PBEsol predicts that the (11-20) surface of MgIn2TiN4 in P-6m2 (7.0 Å film) has an average distance from each atom to its closest neighbor of 2.008 Å, a film thickness (nucleus to nucleus) of 5.959 Å and a separation of the closest pair of atoms of 1.796 Å.

LDA predicts that Al substituting for Ge (site 1 of 3) in SnGe3Si2N8 in Pm (16.7% Al) (remark: doubtful) has a calculated maximum bandgap in the neighbourhood of the Fermi energy of 2.266 eV.